DFT results

[MACE-MPA-0 (machine-learned potential)] CrZrCN (P4/mmm, #123): heat of formation = -0.7 eV per atom
[DFT (PBE)] CaOsO2Se (P4/mmm): volume = 17 Å³/atom